DFT results

Mg3STe2 (P3m1), (11-20) surface, 4.4 Å film by DFT-PBEsol => electron affinity χ 3.14 eV